DFT results

According to HSE06-D3//r2SCAN+rVV10, tBuOH adsorbed on α-cristobalite SiO2(101) with 4.9 single silanols per nm² (coverage 0.61 × 10¹⁴ cm⁻², molecular state) (remark: the same calculation in r2SCAN+rVV10 missed its lab check) has a ΔE_ads (negative means binding) of -0.97 eV.
According to RPBE-D3//r2SCAN+rVV10, Ga(NEt2)3 adsorbed on hydroxylated α-Al2O3(0001), with 15.3 bridging OH per nm² (coverage 0.73 × 10¹⁴ cm⁻², molecular state) (remark: not checked against measurements; counts from the monomer, though the vapour can be largely dimers; a bond of the surface opens) has a ΔE_ads (negative means binding) of -1.29 eV.